First-principles data

Calculations on NiS2O6 (R3) with r2SCAN+U+rVV10 shifted to the HSE06 gap yield an energy at which direct absorption first reaches 1 per micrometre of 5.10 eV, a calculated absorption onset relative to the band gap of 0.24 eV, an energy at which direct absorption first reaches 10 per micrometre of 6.29 eV, an α at 589 nm (direct transitions only) of 0.00 per μm and a η_max of an ideal 0.5 μm thick solar cell (direct transitions only) of 0.0 %.
With r2SCAN+rVV10 shifted to the HSE06 gap, we obtain for C12H8N2O4S2 (C2/c) an energy at which direct absorption first reaches 1 per micrometre of 3.16 eV, a calculated absorption onset relative to the band gap of 0.02 eV, an energy at which direct absorption first reaches 10 per micrometre of 3.19 eV, an α at 589 nm (direct transitions only) of 0.00 per μm and a η_max of an ideal 0.5 μm thick solar cell (direct transitions only) of 3.0 %.